Computed values

An O atom (bonded to 1 In, 1 Ga and 2 Zn at 1.90 to 2.25 Å) in amorphous phase of InGaZnO<sub>4</sub> (3 K/ps quench) (defect-free, quenched sample 2) was studied in HSE06 on r²SCAN geometries (remark: such values missed their lab check; a learned potential made the glass), where its ¹⁷O quadrupolar coupling constant C_Q equals -2.51 MHz.